First-principles data

HSE06 gives a random mixed crystal of Cu2Cd0.9Zn0.1GeTe4 (I-42m) a calculated band gap including spin-orbit coupling of 0.50 eV, a calculated Eg (direct) of 0.71 eV and a calculated bandgap bowing coefficient b of 0.10 eV.